Simulation summary

crystal & space group & method & energy at which direct absorption first reaches 1 per micrometre [eV] & computed onset–gap separation (E_onset − E_gap) [eV] & energy at which direct absorption first reaches 10 per micrometre [eV] & linear absorption coefficient (direct transitions, 589 nm) [per μm] & ideal solar cell efficiency for a 0.5 μm thick absorber with direct absorption only [%] \\
\hline
HfMnF6 & R-3 & r²SCAN+U shifted to the HSE06 gap & 6.62 & 0.39 & 6.81 & 0.00 & 0.0 \\
4H-Mn2SrBaO6 & - & r²SCAN+U shifted to the HSE06 gap & 3.69 & 0.25 & 3.85 & 0.00 & 0.6 \\
alpha-chromium(IV) fluoride & - & r²SCAN+U+rVV10 shifted to the HSE06 gap & 3.51 & 0.02 & 5.33 & 0.00 & 1.0 \\
Hg3H2As2O8 & C2/c & r²SCAN+rVV10 shifted to the HSE06 gap & 3.76 & 0.28 & 3.91 & 0.00 & 0.4 \\
Gd2GeO5 & C2/c & r²SCAN shifted to the HSE06 gap & 5.93 & 0.25 & 6.33 & 0.00 & 0.0 \\
double perovskite PtNiLa2O6 & - & r²SCAN+U shifted to the HSE06 gap & 3.65 & 0.17 & 3.99 & 0.00 & 0.7 \\
Y2BaSi2O7F2 & P-1 & r²SCAN shifted to the HSE06 gap & 7.20 & 0.27 & 7.86 & 0.00 & 0.0 \\
C18H22MgO14 & P-1 & r²SCAN+rVV10 shifted to the HSE06 gap & 4.31 & 0.13 & 4.37 & 0.00 & 0.0 \\
PaPtFeO6 & P-31c & r²SCAN+U shifted to the HSE06 gap & 2.95 & 0.12 & 3.25 & 0.00 & 5.5 \\
NpAgCs2I6 & P-3m1 & r²SCAN+rVV10 shifted to the HSE06 gap & 3.76 & 0.61 & 4.13 & 0.00 & 0.8 \\
Ti5Bi4Sr2O18 & P1 & r²SCAN shifted to the HSE06 gap + SOC & 4.31 & 0.49 & 4.68 & 0.00 & 0.0 \\
RhSc3O6 & R-3 & r²SCAN shifted to the HSE06 gap & 4.02 & 0.17 & 4.67 & 0.00 & 0.0 \\
CsLi2N3H6 & Cmcm & r²SCAN+rVV10 shifted to the HSE06 gap & 3.72 & 0.03 & 5.79 & 0.00 & 0.5 \\
AmGe2VO7 & C2 & r²SCAN+U shifted to the HSE06 gap & 2.91 & 0.08 & 3.23 & 0.00 & 5.1 \\
manganese(II) metasilicate (MnSiO3) & C2/c & r²SCAN+U shifted to the HSE06 gap & 5.27 & 1.05 & 7.12 & 0.00 & 0.0 \\
Sc2H3P3O9 & P63/m & r²SCAN shifted to the HSE06 gap & 6.82 & 0.05 & 7.33 & 0.00 & 0.0 \\